Computed values

Crystal & Case & Method & Remark & Result \\
\hline
elementary step Ru(acac)2(CO)$_2$(ads) → Ru(CH$_3$C(O)CHC(CH$_2$)O)(acac)(CO)$_2$(ads) + H(ads) on CH$_3$-precovered Ru(10$\bar{1}$5) (4.1 CH$_3$/nm²) & 1.69 nm² cell, acac: acetylacetonate & optB88-vdW//rev-vdW-DF2 & the same calculation in rev-vdW-DF2 missed its lab check on clean surfaces' barriers & energy barrier for the surface reaction from the adsorbed initial state 0.68 eV \\
reaction Ir(hfac)(CO)2* → Ir(CO)2* + hfac* on Ir(111) precovered with 6.2 CH3 per nm² & 1.61 nm² cell, hfac: hexafluoroacetylacetonate & rev-vdW-DF2 & this method missed its lab check on clean surfaces' barriers; the barrier may be too high, as the path starts above the reactants' lowest state & energy barrier for the surface reaction from the adsorbed initial state 2.09 eV; energy of the activated complex relative to the reactant in the gas phase 0.31 eV \\